Within r2SCAN+rVV10, the reaction Hf(NEtMe)4 → Hf(NEtMe)3* + NEtMe* (Hf(NEtMe)4 = tetrakis(ethylmethylamido)hafnium) on amorphous Al2O3 with 7.2 OH per nm² (2.22 nm² cell) (remark: one patch of a glass that a learned potential made; the slab has a lower form) is found to have a Hf–O separation at the saddle point for the bond that forms of 2.17 Å, a N–Al separation at the saddle point for the bond that forms of 1.83 Å, a dTS(Hf–N) of the bond cleaved in the reaction of 3.16 Å and a lower limit on the imaginary-mode wavenumber at the TS of 70 cm-1.